Computed values

- MoBiO₄ (Pnc2), (010) surface, 8.1 Å thick film: DFT-LDA maximum spin magnetic moment on a single atom 2.415 μ_B
- ScAlNb₂O₈ (Cm), neutral Vac_O defect (site 3 of 8), supercell size: 36 atoms: GGA-PBEsol (remark: doubtful: the result may have an error that comes from the set-up or the analysis) maximum spin magnetic moment on a single atom 0.500 μ_B
- Rb2NaRuF6 (Fm-3m), (110) surface, 9.0 Å film: r2SCAN+D3(BJ) maximum spin magnetic moment on a single atom 0.709 μ_B
- RaCrS₂ (P4/nmm): HSE maximum spin magnetic moment on a single atom 3.440 μ_B
- SrFe₂O₆ (P3̄1m): PBEsol+SOC (remark: not the ground state) maximum spin magnetic moment on a single atom 2.236 μ_B, maximum magnitude of the site-projected orbital moment 0.004 μ_B
- CsLiMnTe₂ (I4̄m2): TASK (remark: not the ground state) maximum spin magnetic moment on a single atom 4.530 μ_B
- YBiV₂O₈ (I4̄m2), H_O defect (site 2 of 2), 12.5% H-doped: HSE (remark: doubtful: differences from other cells or methods may come from unequal k-meshes, smearings or other settings) maximum spin magnetic moment on a single atom 0.730 μ_B
- SrVZnF₆ (P312): r²SCAN maximum spin magnetic moment on a single atom 2.430 μ_B
- CdIn₁₅Se₁₆ (P3m1): r2SCAN+D3(BJ) (remark: doubtful: the moment doesn't fit the electron count, so bands are partly filled on this k-mesh) maximum spin magnetic moment on a single atom 0.039 μ_B
- Ba₂CuF₆ (Cmce): r²SCAN maximum spin magnetic moment on a single atom 0.768 μ_B
- fergusonite gadolinium orthoniobate, (110) surface, 14.4 Å thick film: GGA-PBEsol maximum spin magnetic moment on a single atom 6.876 μ_B
- Cs₂TlTiCl₆ (R3̄): r2SCAN+D3(BJ) maximum spin magnetic moment on a single atom 0.872 μ_B